Computed values

When cubic AgY3C (Pm-3m) is calculated with r2SCAN, the magnetisation μ_0M is 0.17 T and the spin polarisation at the Fermi level is 0.0 %.